Simulation summary

Formula	Symmetry	Case	Method	Emission width at 300 K (electron capture at charge +2) [eV]
Li3Zn2SbO6	C2/m	substitutional cobalt on the zinc site	r2SCAN with HSE06 band edges	0.61